Task: estimate the HSE result for a fluorine–fluorine defect pair (F_O–F_O) in magnesium oxide.
Answer: binding energy for Fermi level at the valence band maximum (> 0 is attractive) -0.45 eV, binding energy for Fermi level in the middle of the gap (> 0 is attractive) -0.45 eV, binding energy for Fermi level at the conduction band minimum (> 0 is attractive) 0.66 eV and binding energy for neutral pair from neutral constituents (> 0 is attractive) 0.66 eV

Q: What does HSE give for Ti on Hf's site next to interstitial H in monoclinic HfO2 (space group P21/c)?
A: The binding energy for Ti_Hf (q = 0) + H_i (q = +1) ⇌ (Ti_Hf-H_i) (q = +1) (> 0 is attractive) is 0.19 eV, the binding energy for Ti_Hf (q = -1) + H_i (q = +1) ⇌ (Ti_Hf-H_i) (q = 0) (> 0 is attractive) is 0.59 eV, the binding energy for Ti_Hf (q = -1) + H_i (q = -1) ⇌ (Ti_Hf-H_i) (q = -2) (> 0 is attractive) is -0.08 eV and the binding energy for Ti_Hf (q = -2) + H_i (q = -1) ⇌ (Ti_Hf-H_i) (q = -3) (> 0 is attractive) is -0.25 eV.

Task: estimate the PBE0 result for a hafnium–vacancy defect pair (Hf_In–V_Ga) in IGZO (space group P2/m) (ordered arrangement of the alloy atoms) (remark: Hf_In–v_Ga can rearrange into a lower defect; v_Ga(-2) can rearrange into a lower defect; v_Ga can rearrange into a lower defect).
Answer: binding energy for Hf_In (q = +1) + V_Ga (q = -2) ⇌ (Hf_In-V_Ga) (q = -1) (> 0 is attractive) 0.90 eV

Q: What does HSE give for an aluminum–gallium defect pair (Al_Zn–Ga_Zn) in zinc oxide?
A: The binding energy for Fermi level at the valence band maximum (> 0 is attractive) is -0.59 eV, the binding energy for Fermi level in the middle of the gap (> 0 is attractive) is -0.59 eV, the binding energy for Fermi level at the conduction band minimum (> 0 is attractive) is -0.59 eV and the binding energy for neutral pair from neutral constituents (> 0 is attractive) is -0.59 eV.

Task: estimate the HSE result for an aluminum–vacancy defect pair (Al_Zn–V_Zn) in zincblende zinc sulfide.
Answer: binding energy for Fermi level in the middle of the gap (> 0 is attractive) 0.98 eV, binding energy for Fermi level at the conduction band minimum (> 0 is attractive) 0.98 eV and binding energy for neutral pair from neutral constituents (> 0 is attractive) 3.03 eV

Q: What does PBE0 give for Ge on Si's site next to Mg on Si's site in beta-Si3N4 (space group P63/m)?
A: The binding energy for Ge_Si (q = 0) + Mg_Si (q = 0) ⇌ (Ge_Si-Mg_Si) (q = 0) (> 0 is attractive) is 0.12 eV and the binding energy for Ge_Si (q = 0) + Mg_Si (q = -1) ⇌ (Ge_Si-Mg_Si) (q = -1) (> 0 is attractive) is 0.00 eV.

Task: estimate the HSE result for a vacancy of O next to a vacancy of Si in ZrSiO4 (space group I41/amd) (remark: v_O–v_Si(+2) can rearrange into a lower defect; the host may rearrange around v_O–v_Si(+2); v_O–v_Si can rearrange into a lower defect; v_Si(0) can rearrange into a lower defect; the host may rearrange around v_Si(0); v_Si can rearrange into a lower defect).
Answer: binding energy for Fermi level at the valence band maximum (> 0 is attractive) 3.14 eV

Task: estimate the HSE result for a vacancy–vacancy defect pair (V_O–V_Zr) in ordered Hf0.5Zr0.5O2 (space group Pc) (ordered arrangement of the alloy atoms) (remark: the host may rearrange around v_O–v_Zr(+1); the host may rearrange around v_Zr(-1); v_Zr can rearrange into a lower defect).
Answer: binding energy for V_O (q = +2) + V_Zr (q = -1) ⇌ (V_O-V_Zr) (q = +1) (> 0 is attractive) 1.67 eV